crystal, space group, system, functional, remark, result
β-trisilicon tetranitride, No. 176, "silicon–silicon complex (Si_N–Si_N), charge -1, spin 1/2, on the N site with 3 Si at a mean 1.73 Å and the N site with 3 Si at a mean 1.73 Å, about C1 symmetry, nucleus: Si with 4 Si at 2.17 to 2.25 Å, part of the defect, 2.17 Å from the atom with the most spin", DD-PBE0 on HSE06 geometries, this charge is never the stable one, local spin population from Voronoi analysis 0.035 electrons
ordered Hf0.5Zr0.5O2, No. 7, "scandium–nitrogen complex (Sc_Hf–N_O), polar orthorhombic phase, Hf and Zr in alternate (001) planes, charge +3, spin 1/2, on the O site with 2 Hf and 1 Zr at a mean 2.11 Å, about C1 symmetry, nucleus: Hf with 6 O at 2.05 to 2.23 Å and 1 N at 2.30 Å, 2.3 Å from the atom with the most spin", PBEsol on HSE06 geometries, -, local spin population from Voronoi analysis 0.006 electrons
hexagonal lanthanum sesquioxide, No. 164, "vacancy–nitrogen complex (V_La–N_O), charge -3, spin 1/2, on the O site with 6 La at a mean 2.73 Å, about C1 symmetry, nucleus: La with 6 O at 2.38 to 2.75 Å and 1 N at 2.74 Å, 2.74 Å from the atom with the most spin, mean of 2 alike", PBEsol on HSE06 geometries, -, local spin population from Voronoi analysis -0.002 electrons
hexagonal boron nitride, -, "silicon–magnesium complex (Si_B–Mg_B), at the measured lattice, charge +1, spin 1/2, about C1 symmetry, nucleus: Si with 4 N at 1.63 to 1.99 Å, part of the defect, 4.05 Å from the atom with the most spin", HSE06, -, local spin population from Voronoi analysis 0.009 electrons; spin-up minus spin-down s occupation in the atom's PAW sphere 0.001 electrons; local p-channel spin population (PAW-sphere projection) 0.005 electrons; d-projected spin magnetization within the atom's PAW sphere 0.004 electrons
zinc-blende GaP, F-43m, "Mg on Ga's site next to interstitial H, charge -1, spin 1/2, about Cs symmetry, nucleus: Ga with 4 P at 2.35 to 2.36 Å, 3.87 Å from the atom with the most spin", PBEsol on HSE06 geometries, this charge is never the stable one, local spin population from Voronoi analysis 0.026 electrons
HfO2, Pca21, "La on Hf's site next to interstitial H, charge -1, spin 1/2, about C1 symmetry, nucleus: Hf with 7 O at 2.00 to 2.29 Å and 1 H at 2.21 Å, 2.21 Å from the atom with the most spin", DD-PBE0 on HSE06 geometries, this charge is never the stable one; the electron may be partly the host's own, local spin population from Voronoi analysis 0.045 electrons
zincblende indium monophosphide, No. 216, "iron substituting for indium (Fe_In), charge -1, spin 2, about D2d symmetry, nucleus: P with 1 Fe at 2.43 Å and 3 In at 2.54 to 2.55 Å, 2.43 Å from the atom with the most spin, mean of 4 alike", HSE06, -, local spin population from Voronoi analysis 0.026 electrons; spin-up minus spin-down s occupation in the atom's PAW sphere 0.004 electrons; local p-channel spin population (PAW-sphere projection) -0.002 electrons; d-projected spin magnetization within the atom's PAW sphere 0.003 electrons
HfSiO4, I41/amd, "F on O's site next to Ti on Hf's site, charge -1, spin 1, about Cs symmetry, nucleus: Si with 4 O at 1.60 to 1.63 Å, 3.51 Å from the atom with the most spin", PBEsol on HSE06 geometries, -, local spin population from Voronoi analysis 0.007 electrons
monoclinic ZrO2, P21/c, "Nb on Zr's site next to Sc on Zr's site, charge +1, spin 1/2, about C1 symmetry, nucleus: Zr with 7 O at 2.04 to 2.27 Å, 2.18 Å from the atom with the most spin", DD-PBE0 on HSE06 geometries, "a lower, rearranged state exists", local spin population from Voronoi analysis -0.013 electrons
bixbyite diindium trioxide, -, "fluorine–carbon complex (F_O–C_O), charge 0, spin 1/2, about C1 symmetry, nucleus: F with 2 In at 2.16 to 2.19 Å, part of the defect, 3.0 Å from the atom with the most spin", HSE06, this charge is never the stable one, local spin population from Voronoi analysis 0.005 electrons; local p-channel spin population (PAW-sphere projection) 0.003 electrons
wurtzite zinc monoxide, No. 186, "rhodium substituting for zinc (Rh_Zn), charge +1, spin 1, about C3v symmetry, nucleus: Rh with 5 O at 2.04 to 2.08 Å, part of the defect and with the most spin", r2SCAN on HSE06 geometries, -, local spin population from Voronoi analysis 1.400 electrons
elemental silicon-I, -, "tellurium–gold complex (Te_Si–Au_Si), charge 0, spin 1/2, about Cs symmetry, nucleus: Si with 4 Si at 2.34 to 2.36 Å, 5.77 Å from the atom with the most spin, mean of 2 alike", DD-PBE0 on HSE06 geometries, -, local spin population from Voronoi analysis 0.015 electrons
3C-carborundum, -, "gold substituting for silicon (Au_Si), 3C polytype, charge 0, spin 3/2, about Td symmetry, nucleus: Si with 4 C at 1.85 to 1.89 Å, 3.12 Å from the atom with the most spin, mean of 12 alike", r2SCAN on HSE06 geometries, -, local spin population from Voronoi analysis 0.015 electrons
wurtzite gallium mononitride, No. 186, "vacancy–scandium complex (V_N–Sc_Ga), charge +2, spin 1/2, about Cs symmetry, nucleus: Sc with 3 N at 2.02 to 2.05 Å, part of the defect and with the most spin", HSE06, -, local spin population from Voronoi analysis 0.205 electrons; spin-up minus spin-down s occupation in the atom's PAW sphere 0.014 electrons; local p-channel spin population (PAW-sphere projection) 0.020 electrons; d-projected spin magnetization within the atom's PAW sphere 0.058 electrons
zincblende gallium monoarsenide, No. 216, "sulfur–gallium complex (S_As–Ga_As), charge 0, spin 1/2, about C1 symmetry, nucleus: As with 4 Ga at 2.45 to 2.51 Å, 3.95 Å from the atom with the most spin", DD-PBE0 on HSE06 geometries, sensitive to the k-mesh, local spin population from Voronoi analysis 0.060 electrons
Si2N2O, Cmc21, "Cr on Si's site, charge +1, spin 1/2, about C1 symmetry, nucleus: Si with 1 O at 1.61 Å and 3 N at 1.70 to 1.77 Å, 3.0 Å from the atom with the most spin", HSE06, -, local spin population from Voronoi analysis 0.007 electrons; spin-up minus spin-down s occupation in the atom's PAW sphere 0.003 electrons; local p-channel spin population (PAW-sphere projection) 0.006 electrons
rutile SnO2, P42/mnm, "Tc on Sn's site, charge +2, spin 1/2, about D2h symmetry, nucleus: Tc with 6 O at 1.89 to 1.93 Å, part of the defect and with the most spin", HSE06, -, local spin population from Voronoi analysis 0.844 electrons; spin-up minus spin-down s occupation in the atom's PAW sphere 0.005 electrons; local p-channel spin population (PAW-sphere projection) 0.004 electrons; d-projected spin magnetization within the atom's PAW sphere 0.821 electrons; f-projected spin magnetization within the atom's PAW sphere 0.001 electrons
diamond-cubic germanium, No. 227, "antimony–vacancy pair (E center) (V_Ge–Sb_Ge), at the measured lattice, charge -2, spin 1/2, about Cs symmetry, nucleus: Ge with 4 Ge at 2.45 to 2.46 Å, 4.28 Å from the atom with the most spin, mean of 2 alike", HSE06, probably depends on the cell's size, local spin population from Voronoi analysis 0.018 electrons; spin-up minus spin-down s occupation in the atom's PAW sphere 0.001 electrons; local p-channel spin population (PAW-sphere projection) 0.011 electrons
wurtzite aluminium nitride, -, "titanium–magnesium complex (Ti_Al–Mg_Al), charge -1, spin 1/2, about Cs symmetry, nucleus: Ti with 4 N at 1.90 to 2.09 Å, part of the defect and with the most spin", HSE06, -, local spin population from Voronoi analysis 0.874 electrons; spin-up minus spin-down s occupation in the atom's PAW sphere 0.007 electrons; local p-channel spin population (PAW-sphere projection) 0.006 electrons; d-projected spin magnetization within the atom's PAW sphere 0.825 electrons
zincblende Si0.5Ge0.5, -, "palladium substituting for silicon (Pd_Si), an ordered alloy, charge -1, spin 1/2, about C1 symmetry, nucleus: Ge with 4 Si at 2.40 to 2.41 Å, 6.13 Å from the atom with the most spin", DD-PBE0 on HSE06 geometries, not the lowest state that a search found; the ground state is unsure; sensitive to the k-mesh, local spin population from Voronoi analysis 0.029 electrons
α-quartz silicon(IV) oxide, -, "technetium substituting for silicon (Tc_Si), charge +1, spin 1, about C2 symmetry, nucleus: Si with 4 O at 1.59 to 1.66 Å, 3.23 Å from the atom with the most spin, mean of 2 alike", DD-PBE0 on HSE06 geometries, -, local spin population from Voronoi analysis 0.006 electrons
sapphire (aluminum(III) oxide), -, "zirconium–lanthanum complex (Zr_Al–La_Al), charge 0, spin 1/2, about C3 symmetry, nucleus: La with 9 O at 2.15 to 2.95 Å, part of the defect, 3.04 Å from the atom with the most spin", HSE06, -, local spin population from Voronoi analysis 0.089 electrons; spin-up minus spin-down s occupation in the atom's PAW sphere 0.001 electrons; local p-channel spin population (PAW-sphere projection) 0.002 electrons; d-projected spin magnetization within the atom's PAW sphere 0.044 electrons; f-projected spin magnetization within the atom's PAW sphere 0.029 electrons